compound & case & theory & remark & Bader atomic charge q(O) in the electronic ground state [e] & O Bader charge (core-hole state, incl. hole charge) [e] \\
\hline
hydroxylated (-111) surface of monoclinic HfO2 with 2.3 terminal and 2.3 bridging OH groups per nm² & surface O atom (bonded to 3 Hf, and to Ta of the adsorbate; 1.1 Å below the adsorbate-free surface's top heavy atom) beside the adsorbed product of the step O-Ta(NMe2)4* + H2O → O-Ta(NMe2)3(OH)* + HNMe2 (earlier: Ta(NMe2)5 binds at O-H and loses NMe2 as HNMe2), at a coverage of 0.76/nm² & r2SCAN on r2SCAN+rVV10 geometries & the product may have lower forms & -1.36 & -0.83 \\